Computed values

amorphous InGaZnO4 with a low mass density of 5.53 g cm⁻³, O atom (bonded to 1 In and 2 Ga; 2.78 Å from the defect) at an O vacancy (charge 0; the missing O was bonded to 1 In, 2 Ga and 1 Zn; nearest metals Ga at 1.7 Å, Zn at 1.8 Å, In at 2.4 Å, Ga at 2.5 Å and Ga at 3.4 Å) by LAK on r2SCAN geometries (remark: such values missed their lab check; a learned potential made the glass) => ¹⁷O quadrupolar coupling constant C_Q 5.38 MHz